DFT results

1. monoclinic LaTaO4, temperature: 600: DFT (r2SCAN) lattice thermal conductivity along [001] at 600 K obtained by solving the BTE with r2SCAN force constants 2.52 W/mK
2. titanite-type CaSi2O5, temperature: 600: DFT (r2SCAN) lattice thermal conductivity along [001] at 600 K obtained by solving the BTE with r2SCAN force constants 5.08 W/mK